Calculated properties

Task: estimate the G₀W₀@r2SCAN + r2SCAN relaxation energies result for chromium in an interstitial position in hafnia in Pca2₁ (remark: a lower state may be missing; less sure for a partly filled d or f shell; the host's gap may be too narrow; not converged with the cell's size; not checked against measurements).
Answer: charge-state transition level (+/0) referenced to the VBM 4.88 eV

Task: estimate the r2SCAN+rVV10+SOC result for OH on an outer site of N in free-standing monolayer MoSi2N4 (remark: such values missed their lab check).
Answer: charge-state transition level (+/0) referenced to the VBM -0.16 eV, charge-state transition level (+/0) under the CBM 2.06 eV and ε(+1/0) vs. vacuum -5.63 eV

Q: What does DD-r2SCAN give for a single vacancy in diamond cubic silicon (M_tot = 1 μ_B at q = +1, M_tot = 0 μ_B at q = 0) (remark: the spin is unsure; may be wrong, to judge by measurements)?
A: The charge-state transition level (+/0) referenced to the VBM is 0.24 eV and the charge-state transition level (+/0) under the CBM is 0.91 eV.

Task: estimate the DD-RSH-CAM result for boron in an interstitial position in silicon carbodiimide nitride in Aea2 (remark: a lower state may be missing; the carriers may be the host's own; a charge may not be stable; this method missed its lab check).
Answer: charge-state transition level (2−/3−) referenced to the VBM 5.97 eV and charge-state transition level (2−/3−) under the CBM 1.50 eV

Q: What does r2SCAN+rVV10+SOC give for a vacancy of S beside a vacancy of S in the same plane in free-standing monolayer 1T-ZrS2 (remark: a shallow level, mostly set by the cell's size; depends on the cell's size; such values missed their lab check)?
A: The charge-state transition level (+/0) referenced to the VBM is 1.28 eV, the charge-state transition level (+/0) under the CBM is 0.21 eV and the ε(+1/0) vs. vacuum is -5.47 eV.

Task: estimate the DD-RSH-CAM result for yttrium at the silicon position in ordered Ge₀.₂₅Si₀.₇₅ in P4̄m2 (chemically ordered alloy, 2g lattice site, coordination shell of 2 Si and 2 Ge with mean radius 2.38 Å) (remark: a charge may not be stable; this method missed its lab check).
Answer: charge-state transition level (+/0) referenced to the VBM 0.22 eV, charge-state transition level (+/0) under the CBM 0.67 eV, charge-state transition level (0/−) referenced to the VBM 0.26 eV and charge-state transition level (0/−) under the CBM 0.64 eV

Q: What does rev-vdW-DF2 give for Sb adatom on freestanding monolayer 1T-SnSe₂ (remark: a shallow level, mostly set by the cell's size; depends on the cell's size; such values missed their lab check)?
A: The charge-state transition level (+/0) referenced to the VBM is 0.39 eV, the charge-state transition level (+/0) under the CBM is 0.32 eV and the ε(+1/0) vs. vacuum is -5.78 eV.

Q: What does r2SCAN with HSE06 band edges give for phosphorus in an interstitial position in beta-silicon nitride (remark: a lower state may be missing; the host's gap may be too narrow)?
A: The charge-state transition level (2+/+) referenced to the VBM is 1.59 eV, the charge-state transition level (2+/+) under the CBM is 4.17 eV, the charge-state transition level (+/0) referenced to the VBM is 2.49 eV, the charge-state transition level (+/0) under the CBM is 3.28 eV, the charge-state transition level (0/−) referenced to the VBM is 3.21 eV and the charge-state transition level (0/−) under the CBM is 2.56 eV.

Task: estimate the HSE result for a lithium substitutional in diamond (carbon) (remark: the host's gap may be too narrow).
Answer: charge-state transition level (2−/3−) referenced to the VBM 4.34 eV and charge-state transition level (2−/3−) under the CBM 0.96 eV

Q: What does r2SCAN+rVV10+SOC give for an adatom of Ge on free-standing monolayer GeSe (puckered) (remark: the same atoms are lower as another defect; such values missed their lab check)?
A: The charge-state transition level (+/0) referenced to the VBM is 0.33 eV, the charge-state transition level (+/0) under the CBM is 1.24 eV, the ε(+1/0) vs. vacuum is -4.64 eV, the charge-state transition level (0/−) referenced to the VBM is 1.43 eV, the charge-state transition level (0/−) under the CBM is 0.14 eV and the ε(0/-1) vs. vacuum is -3.54 eV.

Q: What does G₀W₀@r2SCAN + r2SCAN relaxation energies give for carbon at the boron position in c-boron nitride (remark: a charge may not be stable; the host's gap may be too narrow; not converged with the cell's size; not checked against measurements)?
A: The charge-state transition level (0/−) referenced to the VBM is 5.47 eV.

Q: What does DD-r2SCAN give for phosphorus at the oxygen position in magnesium oxide in Fm3̄m (M_tot = 1 μ_B at q = +2, M_tot = 2 μ_B at q = +1) (remark: one charge is never the lowest (negative U))?
A: The charge-state transition level (2+/+) referenced to the VBM is 2.77 eV and the charge-state transition level (2+/+) under the CBM is 5.86 eV.

Task: estimate the HISS result for nitrogen in an interstitial position in 4H-silicon carbide in P6₃mc (total magnetization (μB): 1 for q = 0, 0 for q = -1, metastable minimum for q = 0) (remark: this method missed its lab check).
Answer: charge-state transition level (0/−) referenced to the VBM 2.26 eV and charge-state transition level (0/−) under the CBM 1.42 eV

Q: What does r2SCAN with HSE06 band edges give for chromium in an interstitial position in rhombohedral BTO (remark: a lower state may be missing; less sure for a partly filled d or f shell; the host's gap is unsure)?
A: The charge-state transition level (3+/2+) referenced to the VBM is 1.69 eV and the charge-state transition level (3+/2+) under the CBM is 2.27 eV.

Q: What does HSE give for phosphorus at the oxygen position in alpha-gallium(III) oxide in R3̄c (remark: the host's gap may be too narrow; not checked against measurements)?
A: The charge-state transition level (3+/+) referenced to the VBM is 2.92 eV, the charge-state transition level (3+/+) under the CBM is 1.71 eV, the charge-state transition level (+/−) referenced to the VBM is 3.37 eV and the charge-state transition level (+/−) under the CBM is 1.27 eV.

Q: What does r²SCAN give for a defect pair of a gallium-site vacancy and boron at the gallium position in α-gallium nitride (M_tot = 1 μ_B at q = -2, M_tot = 0 μ_B at q = -3) (remark: this method missed its lab check)?
A: The charge-state transition level (2−/3−) referenced to the VBM is 1.78 eV and the charge-state transition level (2−/3−) under the CBM is 0.59 eV.

In the lab, GaAs (F-43m) shows a defect level above the valence band of 1.29 eV (for Ti, acceptor (-/0), substitutional on cation site).
Task: estimate the DD-r2SCAN result for Ti on Ga's site in zinc-blende GaAs in F-43m (net spin 1 μB at charge 0 and 2 μB at charge -1).
Answer: charge-state transition level (0/−) referenced to the VBM 1.14 eV and charge-state transition level (0/−) under the CBM 0.21 eV

Task: estimate the HISS result for manganese at the hafnium position in ordered Hf₀.₅Zr₀.₅O₂ in Pc (M_tot = 2 μ_B at q = +1, M_tot = 3 μ_B at q = 0) (remark: the spin is unsure; may be a broken-symmetry spin state; this method missed its lab check).
Answer: charge-state transition level (+/0) referenced to the VBM 1.43 eV and charge-state transition level (+/0) under the CBM 5.07 eV

Q: What does HSE give for zinc at the silicon position in zinc-blende Ge₀.₅Si₀.₅ (remark: may be too deep)?
A: The charge-state transition level (0/−) referenced to the VBM is 0.31 eV, the charge-state transition level (0/−) under the CBM is 0.79 eV, the charge-state transition level (−/2−) referenced to the VBM is 0.59 eV and the charge-state transition level (−/2−) under the CBM is 0.50 eV.

Q: What does r2SCAN with HSE06 band edges give for cerium at the silicon position in sinoite (disilicon dinitride oxide) (remark: less sure for a partly filled d or f shell; the host's gap may be too narrow; not checked against measurements)?
A: The charge-state transition level (0/−) referenced to the VBM is 3.78 eV and the charge-state transition level (0/−) under the CBM is 2.83 eV.

Task: estimate the HSE06 on r2SCAN geometries result for an extra Cu atom in phosphosilicate glass with one P to eight Si (mean over cells' lowest sites) (remark: not checked against measurements; the glass is a bond-switching model).
Answer: charge-state transition level (2+/+) referenced to the VBM 1.19 eV and charge-state transition level (+/−) referenced to the VBM 4.60 eV

Q: What does r2SCAN+rVV10+SOC give for O adatom on free-standing monolayer WSi₂N₄ (remark: an unsure charge correction; such values missed their lab check)?
A: The charge-state transition level (−/2−) referenced to the VBM is 1.44 eV, the charge-state transition level (−/2−) under the CBM is 0.79 eV and the ε(-1/-2) vs. vacuum is -3.78 eV.

Task: estimate the HSE result for La on Y's site in rhombohedral YOF in R-3m (remark: the carriers may be the host's own; less sure for a partly filled d or f shell; a charge may not be stable; the host's gap may be too narrow).
Answer: charge-state transition level (0/−) referenced to the VBM 6.15 eV and charge-state transition level (0/−) under the CBM 0.48 eV

Q: What does r2SCAN with HSE06 band edges give for molybdenum in an interstitial position in monoclinic zirconium dioxide in P2₁/c (remark: a lower state may be missing; less sure for a partly filled d or f shell; the host's gap may be too narrow)?
A: The charge-state transition level (2+/+) referenced to the VBM is 3.38 eV, the charge-state transition level (2+/+) under the CBM is 1.83 eV, the charge-state transition level (+/0) referenced to the VBM is 4.10 eV and the charge-state transition level (+/0) under the CBM is 1.10 eV.